With r2SCAN+rVV10, we obtain for orthorhombic InZnAsSe3 [No. 31] a crystal density of 5.12 g/cm^3, an energy relative to competing phases of 207 meV atom⁻¹ and a cohesion energy of 2.95 eV/atom.